DFT results

cubic Sr2MnScO6 (Fm-3m) by r2SCAN+U → log moment slope with log volume 0.18, hydrostatic bulk modulus 162 GPa
Rb2Na(CO3)2 (R-3m) by r²SCAN → mean Bader charge (Rb) 0.88 e, mean Bader charge (Na) 0.91 e, mean Bader charge (C) 2.38 e, mean Bader charge (O) -1.24 e